Simulation summary

Calculations on orthorhombic AgBi₂S₅Sc (Cmc2₁) with r²SCAN yield a S 3p orbital occupancy per atom of 4.7 and an occupied S 3p band centre relative to the VBM of -2.63 eV. With r²SCAN, we obtain for monoclinic Pt₈Rh₂V (C2/m) a V 3d orbital occupancy per atom of 3.7, an occupied V 3d band center relative to the Fermi level of -2.53 eV, a Rh 4d orbital occupancy per atom of 8.2, an occupied Rh 4d band center relative to the Fermi level of -2.70 eV, a Pt 5d orbital occupancy per atom of 8.9 and an occupied Pt 5d band center relative to the Fermi level of -3.74 eV. Calculations on tetragonal InPd₄Sn₃Sr₂ (P-4m2) with r²SCAN yield a Pd 4d orbital occupancy per atom of 9.4, an occupied Pd 4d band center relative to the Fermi level of -3.22 eV, an In 5s orbital occupancy per atom of 1.3, an occupied In 5s band center relative to the Fermi level of -5.60 eV, an In 5p orbital occupancy per atom of 2.2 and an occupied In 5p band center relative to the Fermi level of -2.75 eV. With r²SCAN, we obtain for cubic sodium bromate (P2₁3) a Br 4p orbital occupancy per atom of 2.4, an occupied Br 4p band centre relative to the VBM of -5.77 eV, an O 2p orbital occupancy per atom of 4.8 and an occupied O 2p band centre relative to the VBM of -1.99 eV. With r²SCAN, we obtain for tetragonal AuGa₇Y₂ (P4mm) an Y 4d orbital occupancy per atom of 2.0, an occupied Y 4d band center relative to the Fermi level of -2.90 eV, an Au 5d orbital occupancy per atom of 9.5, an occupied Au 5d band center relative to the Fermi level of -5.99 eV, a Ga 4s orbital occupancy per atom of 1.0 and an occupied Ga 4s band center relative to the Fermi level of -7.31 eV. With r²SCAN, we obtain for K4(H2P2O7)2·H2O (C2/c) an O 2p orbital occupancy per atom of 5.0 and an occupied O 2p band centre relative to the VBM of -2.49 eV. Calculations on tetragonal CaGe₂IrRh (I-4m2) with r²SCAN yield a Ge 4p orbital occupancy per atom of 3.0 and an occupied Ge 4p band center relative to the Fermi level of -3.98 eV. With r²SCAN, we obtain for rhombohedral Ba₄O₁₂Ru₃Ti (R-3m) an O 2p orbital occupancy per atom of 5.0 and an occupied O 2p band centre relative to the VBM of -3.85 eV. With r²SCAN+rVV10, we obtain for trigonal Cd₃STe₂ (P3m1) a Cd 4d orbital occupancy per atom of 10, an occupied Cd 4d band centre relative to the VBM of -8.45 eV, a Te 5s orbital occupancy per atom of 1.9, an occupied Te 5s band centre relative to the VBM of -10.91 eV, a Te 5p orbital occupancy per atom of 5.1 and an occupied Te 5p band centre relative to the VBM of -2.11 eV. Calculations on monoclinic BaIn₂P₂ (P2/m) with r²SCAN+rVV10 yield a Ba 5p orbital occupancy per atom of 6.0, an occupied Ba 5p band centre relative to the VBM of -13.61 eV, an In 5s orbital occupancy per atom of 1.1, an occupied In 5s band centre relative to the VBM of -5.86 eV, an In 5p orbital occupancy per atom of 1.8 and a P 3p orbital occupancy per atom of 4.2. With r²SCAN, we obtain for BaNiPu2N4 (Cmcm) a Pu 5f orbital occupancy per atom of 5.0, an occupied Pu 5f band center relative to the Fermi level of -1.59 eV, a N 2p orbital occupancy per atom of 3.9 and an occupied N 2p band center relative to the Fermi level of -3.24 eV. Calculations on rhombohedral AsAu₃Mg₄ (R-3m) with r²SCAN yield an Au 5d orbital occupancy per atom of 9.8, an occupied Au 5d band center relative to the Fermi level of -5.09 eV, an As 4s orbital occupancy per atom of 1.9, an occupied As 4s band center relative to the Fermi level of -11.28 eV, an As 4p orbital occupancy per atom of 4.6 and an occupied As 4p band center relative to the Fermi level of -3.45 eV. With r²SCAN, we obtain for triclinic KLiSeO₃·2H₂O (P1) an O 2p orbital occupancy per atom of 5.0 and an occupied O 2p band centre relative to the VBM of -2.88 eV. Calculations on FrPdPo (C2/m) with r²SCAN+rVV10 yield a Pd 4d orbital occupancy per atom of 9.4, an occupied Pd 4d band center relative to the Fermi level of -2.30 eV, a Po 6p orbital occupancy per atom of 4.6 and an occupied Po 6p band center relative to the Fermi level of -2.38 eV. Calculations on CaPd2Ga2 (P4/nmm) with r²SCAN yield a Pd 4d orbital occupancy per atom of 9.3, an occupied Pd 4d band center relative to the Fermi level of -3.57 eV, a Ga 4s orbital occupancy per atom of 1.3, an occupied Ga 4s band center relative to the Fermi level of -6.55 eV, a Ga 4p orbital occupancy per atom of 2.3 and an occupied Ga 4p band center relative to the Fermi level of -2.95 eV. Calculations on orthorhombic GaPdZr (Pnma) with r²SCAN yield a Zr 4d orbital occupancy per atom of 2.9, an occupied Zr 4d band center relative to the Fermi level of -2.33 eV, a Pd 4d orbital occupancy per atom of 9.1, an occupied Pd 4d band center relative to the Fermi level of -4.12 eV, a Ga 4s orbital occupancy per atom of 1.1 and an occupied Ga 4s band center relative to the Fermi level of -6.90 eV.